Calculated properties

Task: estimate the r2SCAN with HSE06 band edges result for Bi vacancy in Bi12SiO20 (I23).
Answer: zero-phonon line (ZPL) for electron capture at q = +1 2.27 eV, d_FC (electron capture, initial charge state +1) 1.45 eV, mean phonon energy ħω for electron capture at q = +1 94 meV and classical electron capture barrier for charge state +1 0.11 eV

Task: estimate the r2SCAN+rVV10 with HSE06 band edges result for S vacancy in WS2 (P-6m2) (site 2g at 0 0 0.4) (remark: further charges may be stable).
Answer: zero-phonon line energy E_ZPL for capture of a hole by the defect with charge -1 1.32 eV, Franck–Condon shift for hole capture at charge -1 0.08 eV, vertical emission energy for radiative hole capture by the -1 state 1.24 eV and 300 K emission peak width (FWHM) for capture of a VBM hole by the -1 charge state 0.15 eV